According to r2SCAN+U+rVV10, Cs2TlCu2Cl6 (space group C2/m) has a λ at the reflectance dip of 550 nm and a reflectance at the local minimum of the reflection spectrum of 5 %. According to r2SCAN meta-GGA, monoclinic La4RhGe (space group C2/c) has a width of the hyperbolic region of 0.00 eV and a mean imaginary dielectric constant ε₂ due to interband transitions at wavelengths of 800 to 2500 nm of 40. At the r2SCAN+rVV10 shifted to the HSE06 gap level, TlScGeI6 (space group P312) shows an ordinary refractive index at 589 nm of 2.63 and a RI at 589 nm (along c) of 2.50. According to r2SCAN meta-GGA, Sr3Th2PuN6 (space group C2/m) has an electron density-of-states effective mass of 1.9 mₑ, an effective DOS N_c (T = 300 K) of 6.7e+19 cm^-3, an energy offset of the next same-spin conduction band of 0.10 eV, a separation between the spin-up and spin-down conduction band minima of 0.16 eV, a m_h* of 0.87 mₑ and a DOS effective mass m*_DOS (holes) of 1.3 mₑ.